crystal  symmetry  method  result
Ge1 Hg2 Te4  I-4, #82  r2SCAN with spin-orbit coupling  Rashba contribution to the spin texture at the conduction band edge (r2SCAN) 0.00 %; uniaxial spin fraction at the CB edge (r2SCAN) 50 %; overall single-axis fraction of the CBM spin texture (r2SCAN) 50 %; r2SCAN VBM valley splitting 0.000 meV
BiInF8  P-1  r2SCAN with spin-orbit coupling  Rashba contribution to the spin texture at the conduction band edge (r2SCAN) 0.00 %; r2SCAN VBM valley splitting 0.000 meV
Cd10P2O4S9F4  I-4  r2SCAN with spin-orbit coupling  Rashba contribution to the spin texture at the conduction band edge (r2SCAN) 0.00 %; r2SCAN VBM valley splitting 0.000 meV
W3TeSe5  P-62m  r2SCAN with spin-orbit coupling  Rashba contribution to the spin texture at the conduction band edge (r2SCAN) 0.00 %; r2SCAN VBM valley splitting 0.000 meV
Ga1 O1 Sb1 Sr1  R3m, #160  r2SCAN with spin-orbit coupling  Rashba contribution to the spin texture at the conduction band edge (r2SCAN) 45 %; uniaxial spin fraction at the CB edge (r2SCAN) 95 %; overall single-axis fraction of the CBM spin texture (r2SCAN) 78 %; r2SCAN VBM valley splitting 0.000 meV
HgF2·H2O  P2_1/c, #14  r2SCAN with spin-orbit coupling  Rashba contribution to the spin texture at the conduction band edge (r2SCAN) 0.00 %; r2SCAN VBM valley splitting 0.000 meV
Cd1 In4 Li4 S6 Se4 Zn1  P2_1/m, #11  r2SCAN with spin-orbit coupling  Rashba contribution to the spin texture at the conduction band edge (r2SCAN) 0.00 %; r2SCAN VBM valley splitting 0.000 meV